Computed values

HSE06 gives an O vacancy with added 2 H near the interface of amorphous Al2O3 on β-Ga2O3(-201) (1.1 Å into the amorphous Al2O3 from interface 1) (remark: one site in one model; the passivant doesn't stay bonded at the defect; a nearby site is lower; a lower state of another sort isn't counted; includes a wider rearrangement of the stack; its depth differs with its charge; this method missed its lab check) a (+4/+2) trap energy level above the β-Ga2O3 valence band (E_T − E_V) of 1.90 eV.